Computed values

compound & symmetry & functional & volume [Å³ per atom] \\
\hline
B6Sb5P & P31m & r2SCAN+D3(BJ)-ATM & 16.6 \\
Ag2Al & P21/m & HISS & 16.8 \\
LaAgF4 & P4/mmm & WC & 15.8 \\
Ba$_{3}$La$_{4}$Se$_{9}$ & #146 & DFT (r2SCAN) & 36.2 \\